1. atomic C adsorbed on Ru(0001) precovered with 11.8 F per nm², 1.02 nm² cell: rev-vdW-DF2 nearest-neighbour C_ads–Ru_surf distance 1.90 Å